DFT results

Formula	Symmetry	Case	Functional	Remark	Surface energy per unit area [J m⁻²]
NbO4W(010)	Cmmm, No. 65	t_film = 3.5 Å	PET-MAD-S 1.6 (machine-learned potential)	-	1.58
Ga3NO3(0001)	P6_3/m, No. 176	t_film = 7.8 Å	PBE+D3(BJ)	doubtful: it includes the strain energy of another functional's geometry	1.26
N3NbTi2(110)	I4/mmm, No. 139	t_film = 4.3 Å	PBEsol	-	1.44
NbO4Y(001)	P2/c, No. 13	t_film = 5.3 Å	MACE-MPA-0+D3(BJ) (machine-learned potential)	-	1.04
CdHgTe3Zn(11-20)	P3m1, No. 156	t_film = 6.7 Å	PBE+D3(BJ)	doubtful: it includes the strain energy of another functional's geometry	0.35
C2Gd(110)	I4/mmm, No. 139	t_film = 7.8 Å	PBEsol	not the ground state	0.72
MoSi4Ti(110)	F222, No. 22	t_film = 8.2 Å	rVV10	doubtful: it includes the strain energy of another functional's geometry	2.39
HfN2Zr(110)	P4/mmm, No. 123	t_film = 9.0 Å	PBEsol	-	1.70
NaI	Fm-3m	(110) surface, 4.5 Å film	PET-OMat-S+D3(BJ) (machine-learned potential)	-	0.29
alpha-GaLiO2(11-20)	-	t_film = 5.8 Å	LDA	-	1.83
Ni2Cu3	Immm	(001) surface, 6.3 Å film	PBE	-	2.27
Pt2Si3	P63/mmc	(0001) surface, 18.1 Å film	PET-OMat-S (machine-learned potential)	-	1.05